Within r²SCAN+rVV10, S_N (next to 1 As) in Mg2AsN3 [Cmc2_1] (sublattice concentration 1/24) is found to have a net spin moment of the cell of 1 μB and a largest spin moment on one atom of 0.210 μB.
Within r²SCAN+D3(BJ), P_S (next to 2 Sn and 1 Ti) in ordered Zr0.5Ti0.5SnS4 [P2/m] (sublattice concentration 1/16) is found to have a density of states within about 0.4 eV of the Fermi level of 0.203 states/eV per atom.
A neutral Sb vacancy (site 3 of 3) in GaAl5As3Sb3 [Pm] (24-atom cell, from the pure elements) was studied in LDA (remark: doubtful: it includes the strain energy of another functional's geometry), where its formation energy equals 3.6 eV.
ordered MgS0.8Te0.2 [I4/m] was studied in PBEsol, where its formation energy equals -1.3 eV/atom.
Within vdW-DF-cx, neutral In_i in La9In3C2 [P-3m1] (28-atom supercell, elemental reference states) (remark: doubtful: it includes the strain energy of another functional's geometry) is found to have a formation energy of 0.9 eV.
Cu_Zn (site 3 of 3) in Zn3Mo2O9 [P2_1/m] (sublattice concentration 1/6) was studied in r2SCAN, where its lattice constant a equals 7.753 Å, its lattice constant b equals 7.028 Å, its lattice constant c equals 8.377 Å, its mean distance from the doped site to its 5 nearest neighbours equals 2.012 Å and its change in volume per atom equals -0.458 %.
The (100) surface plane of Co4Cu [I4/m] (film thickness 8.2 Å) was studied in PBEsol, where its density of states within about 0.2 eV of the Fermi level equals 1.162 states/eV per atom, its spin polarisation near the Fermi level equals -72.21 % and its largest spin moment on one atom equals 1.941 μB.
Pt3Ni4 [R3m] was studied in PBEsol, where its lowest optical phonon at the zone centre (negative if imaginary) equals 43.58 cm⁻¹.